DFT results

With r2SCAN meta-GGA, we obtain for an O atom (neighbours Ga at 1.86 Å (which has 4 O), Ga at 1.92 Å (4 O), In at 2.10 Å (5 O); 2.63 Å from the defect) at an O vacancy holding one H (charge +1; as H on metal; the missing O was bonded to 1 In, 2 Ga and 1 Zn; nearest metals Ga at 1.9 Å, Ga at 2.2 Å, In at 2.3 Å, Zn at 2.5 Å and Ga at 3.0 Å) in amorphous InGaZnO4 of low density (4.75 g/cm³) (remark: not checked against measurements; a learned potential made the glass; without the cell's charged background, about 0.2 eV higher per unit of positive charge; with the core hole its sign may differ) an initial-state O 1s binding-energy shift (relative to its element's mean in the defect-free film) of 0.44 eV and an initial-state O 1s binding-energy shift (relative to the same atom without the defect) of 0.56 eV.